First-principles data

r2SCAN ΔSCF run on alpha-quartz silicon(IV) oxide, S dopant on an O site paired with an Al dopant on a Si site, charge +3, atom: S with 2 O at 1.60 to 1.78 Å, part of the defect (remark: such values missed their lab check, which had only other elements) finished: initial-state part of the S 2p shift (relative to S on O's site at charge 0) = 6.69 eV